| Compound | Space group | System | Functional | Density of states N(E) averaged over approximately EF ± 0.4 eV [states/eV per atom] |
|---|---|---|---|---|
| Ag4Cu3 | R-3m, No. 166 | neutral Cu vacancy (V_Cu) (next to 12 Cu), 28-atom supercell | r²SCAN+SOC | 0.276 |